DFT results

crystal	space group	theory	V/N [Å³/atom]
Ni2Sb2Se5	P-3m1	r2SCAN+rVV10	22
CrAgIn8	P4/nmm	r²SCAN	24
Mg2 S2 Se1 Zn1	Cmc2_1	r²SCAN	23
Be2 Te3 Zn1	Cmc2_1	r2SCAN+rVV10	24
Ga1 Mo1 Sb1 Se5	P-3	r2SCAN+rVV10	24
Si2Bi2Se	P21/m	r2SCAN+rVV10	28
Nb1 Pd2 Se5 Y1	P2_1/c	r2SCAN+rVV10	22
Fe3 Te1	P6_3/mmc	r²SCAN	16